Calculated properties

## the aqueous cleavage of the Ge-Si bond of Ge(SiH3)(OH)F-SiH3 (a cluster model of SiGe) by HF, 3 further explicit waters, etchant at 1 mol/L, associative path
r2SCAN-D4/SMD//B3LYP-D4 results
remark: this method missed its lab check; in ωB97M-V/SMD it lies below a neighboring minimum, so is no barrier from that side
relative Gibbs energy of TS1 (Ge-F bond forming and H transfer, 25 °C, separated reactants taken as zero): 22.9 kJ/mol

## Ni substituting for Al at the coincidence interface of Al3Sc(111) with Ti(0001), one solute atom per 0.87 nm², matched at 1:4 surface cells, rotated by 0°, Ti strained by -1.6% and -1.6%
r2SCAN results
remark: this method missed its lab check; an idealized interface, with no sites tried inside the Ti; the conductor would break within itself first
ΔW_sep per solute atom (Rice-Wang), solute on the Al3Sc fracture surface, negative for embrittlement: 0.23 eV
shift in the work of separation per unit interface area due to segregation, for cleavage leaving the solute on Al3Sc: 0.04 J m⁻²

## gaseous MoCl2(NCMe)2⁻, doublet, rearranged, anion of: bis(acetonitrile)dichloromolybdenum
ωB97X-D3(BJ) results
minimum Mo-Cl distance: 2.383 angstrom
minimum Mo-N distance: 2.074 angstrom

## α-cristobalite SiO2(101) with 4.9 Si-CH3 per nm², recoil ejection of Si(CH3) from the surface, kick along the outward normal to the group Si(CH3) as a whole, which has 3 Si-O bonds to the surface and whose Si lies 2.42 Å below the highest atom, 1.63 nm² cell at 0 K
r2SCAN+rVV10 on r2SCAN geometries results
remark: not checked against measurements
energy cost of removing a neutral Si(CH3) group with both fragment and surface held rigid: 16.51 eV

## amorphous InGaZnO_x (In/Ga/Zn molar ratio 3/2/1), O atom (of a hydroxyl; neighbours In at 2.26 Å (which has 6 O), In at 2.28 Å (7 O), In at 2.39 Å (6 O), In at 2.54 Å (6 O); H at 0.981 Å; 0.98 Å from the defect) at interstitial H (charge +1; as a hydroxyl; nearest metals In at 2.6 Å, In at 2.7 Å, In at 2.7 Å, Ga at 2.8 Å and In at 3.0 Å)
r2SCAN with a full core hole results
remark: such values missed their lab check; a learned potential made the glass
E_onset(with defect) − E_onset(without defect) for the same atom's O K-edge absorption: 2.06 eV
O K-edge XAS centroid shift vs. the same atom in the defect-free structure: 1.01 eV

## α-Al2O3, defect pair of a substitutional Zr impurity at the Al site and interstitial H, charge -2, spin 1, about C3 symmetry, nucleus: H with 1 Al at 1.61 Å and 1 Zr at 1.78 Å, part of the defect, 1.78 Å from the atom with the most spin
HSE06 results
¹H HFC Axx (principal value of smallest magnitude): -6.25 MHz
¹H principal hyperfine coupling constant (intermediate in magnitude): -22.2 MHz
largest-magnitude principal value of the ¹H hyperfine tensor: -22.2 MHz

## a-In-Ga-O (cation ratio In:Ga = 3:1), In atom (with a share of the trapped electrons; neighbours O at 2.07, 2.22, 2.23 and 2.34 Å; H at 1.70 Å; nearest metal Ga at 2.88 Å; 1.7 Å from the defect) at an O vacancy with one H 2.3 Å away (charge -1; as H on metal; the missing O was bonded to 4 In; the metals nearest to the vacant site are Ga at 1.6 Å, In at 2.2 Å, In at 2.3 Å, In at 2.6 Å and In at 3.7 Å)
r2SCAN ΔSCF results
remark: not checked against measurements; a learned potential made the glass; it may ionize in a larger cell; metals trap two of the electrons, and in HSE06 such forms are almost never as stable as charge +1; without the cell's charged background, about 0.2 eV higher per unit of positive charge
EB(In 3d) − ⟨EB(In 3d, defect-free film)⟩: 0.25 eV

## reaction SiOC(CH3)(CHC(CH3)(O))* → acac* + Si* on Sc/Si-terminated ScSi(010) (axes c < a < b), acac: acetylacetonate
harmonic transition-state theory on optB88-vdW//rev-vdW-DF2 results
remark: the same calculation in rev-vdW-DF2 missed its lab check on barriers
log10 of the rate constant of the forward reaction in s⁻¹ at 200 °C: 11.0
log10 of the rate constant of the forward reaction in s⁻¹ at 300 °C: 11.4
log10 of the rate constant of the forward reaction in s⁻¹ at 400 °C: 11.6
log10 of the backward rate constant in site⁻¹ s⁻¹ at 300 °C and unit coverages: 3.2